Task: estimate the HSE result for the N self-interstitial in InGaN₂ (No. 26).
Answer: transition level ε(+/2+) measured from the VBM 0.57 eV, transition level ε(+/2+) measured down from the CBM 1.01 eV, transition level ε(0/+) measured from the VBM 1.44 eV and transition level ε(0/+) measured down from the CBM 0.15 eV

Task: estimate the r²SCAN+rVV10 with HSE06 band edges result for F replacing Se in GeAsSe (No. 12).
Answer: transition level ε(-/+) measured from the VBM 0.26 eV and transition level ε(-/+) measured down from the CBM 0.82 eV

Q: What does HSE give for F replacing O in layered perovskite Ca₃Ti₂O₇ (8b site (0.2, 0.19, 0.52))?
A: The transition level ε(0/+) measured from the VBM is 4.06 eV and the transition level ε(0/+) measured down from the CBM is 0.00 eV.

Q: What does HSE give for the Se self-interstitial in Rb₂AgAs₃Se₆ (No. 14) (remark: further charges may be stable)?
A: The transition level ε(2-/0) measured from the VBM is 1.47 eV and the transition level ε(2-/0) measured down from the CBM is 0.67 eV.